Computed values

1. SnGeZrF8 in #8: r2SCAN+rVV10 (remark: doubtful: it includes the strain energy of another functional's geometry) mixing energy relative to Ge2ZrF8 and Sn2ZrF8 in the C2/m structure -3.387 meV per atom